Computed values

We ran PBEsol on the (001) surface of Pt2Mo-type VNi2 [Immm] (15.0 Å film) and found that its DOS within ~0.2 eV of EF is 1.092 states/eV per atom. We ran PBEsol on a neutral Si vacancy defect (next to 1 Si and 3 Sn) in SnSi2 [P3m1] (24-atom cell) and found that its avg. 1NN radial relaxation around the defect (+ outward, − inward) is -0.364 Å and its maximum host-atom displacement is 0.422 Å. When a neutral P interstitial in Ga4NP3 [P-4m2] (32-atom cell, from the pure elements) is calculated with r2SCAN, the E_form is 1.30 eV. When ordered ZrSn0.5Ge0.5SiN4 [Pm] is calculated with PET-OMat-S (machine-learned potential), the E_form is -0.73 eV/atom. We ran r2SCAN on nickel germanide [Pmmn] (remark: doubtful: it includes the strain energy of another functional's geometry) and found that its E_form is -0.15 eV/atom. We ran rSCAN on a (010) slab of ordered In0.5Ga0.5N (about 12 Å thick (on the ordered crystal's own axes), with Y for the outermost In) and found that its E_vac − E_VBM is 3.13 eV. When NiAs-type chromium antimonide (11-20) (4.0 Å film) is calculated with PBE, the surface energy per unit area is 0.74 J/m². When In2AlBO6 [R32] is calculated with PBE, the direction-averaged optical dielectric constant is 3.924, the zero-frequency electronic refractive index (directional average) is 1.981 and the birefringence (ne − no) is -0.078. We ran LDA on a neutral Ti antisite on the Sn site (next to 6 S) in TiSnS3Se [P3m1] (36-atom cell) and found that its total magnetization of the cell is 0.000 μ_B and its maximum site-projected spin moment is 0.000 μ_B. We ran MACE-MPA-0 (machine-learned potential) on a neutral In vacancy defect in ordered Ga0.5In0.5As0.5Sb0.5 [R3m] (28-atom cell, from the pure elements) and found that its E_form is 1.58 eV. When ZrOs2 [P63/mmc] is calculated with rev-vdW-DF2, the DOS within ~0.4 eV of EF is 0.897 states/eV per atom. We ran LDA on Fe2PCl [P4mm] and found that its magnetic moment is 1.05 μ_B/atom. We ran PBEsol on a (11-20) slab of MgBi (about 9 Å thick, with Zn for the outermost Mg) and found that its mean nearest-neighbour (NN) spacing is 2.941 Å, its vertical distance between the top and bottom atoms is 6.807 Å and its shortest interatomic distance between a substituted site and the remainder of the film is 2.888 Å. We ran r2SCAN on ordered Ge0.5Si0.5O2 [Pmn21] and found that its harmonic average of the effective mass of holes over crystal directions is 1.292 m0. We ran PBE+D4 on InGaS3 (10-10) [R32] (5.6 Å film) (remark: doubtful: it includes the strain energy of another functional's geometry) and found that its surface energy per unit area is 0.35 J/m². We ran PBE on the (010) surface of InGa2Sb3 [Imm2] (13.5 Å film) and found that its electron affinity (EA) is 4.02 eV. When the (11-20) surface of hexagonal CsMgCl3 [P63/mmc] (7.4 Å film) is calculated with PBE, the electron affinity (EA) is 2.02 eV. When a 2D slab of TaSnSe4 [P2/m] (2 layers) is calculated with PBE+D3(BJ), the mean nearest-neighbour (NN) spacing is 2.608 Å, the vertical distance between the top and bottom atoms is 9.109 Å and the average interlayer spacing is 5.947 Å. When Pb2SnS2Te [P3m1] is calculated with HSE03, the calculated energy gap is 0.54 eV. We ran PBE on zinc silicon nitride (11-20) [P3m1] (9.2 Å film) and found that its E_vac − E_VBM is 5.13 eV. When Si3Ge2Sn (100) [Imm2] (4.0 Å film, hydrogen-capped) is calculated with PBEsol, the calculated lowest direct band-gap energy E_dir is 1.454 eV. When Pb2SnSTe2 [Cm] is calculated with PBEsol, the E_form is -0.36 eV/atom. We ran LDA on TaFeP (010) [Pnma] (3.5 Å film) (remark: doubtful) and found that its surface energy per unit area is 3.10 J/m². When a (010) slab of PdNiSi2 (about 12 Å thick (on the ordered crystal's own axes), with Pt for the outermost Pd) is calculated with PBEsol, the mean nearest-neighbour (NN) spacing is 2.319 Å, the vertical distance between the top and bottom atoms is 10.45 Å and the shortest interatomic distance between a substituted site and the remainder of the film is 2.345 Å.